| compound | symmetry | functional | free-carrier plasma frequency [eV] | RMS Fermi velocity [×10⁵ m/s] | figure of merit ρ$_{0λ}$ [×10⁻¹⁶ Ω m²] | lowest plasma frequency ω$_p$ [eV] | largest principal value of ω$_p$ [eV] | resistivity–mean free path product along the best axis [×10⁻¹⁶ Ω m²] |
|---|---|---|---|---|---|---|---|---|
| AlGaY | C2/m | DFT-r2SCAN | 3.80 | 4.77 | 17.1 | 3.41 | 4.43 | 11.9 |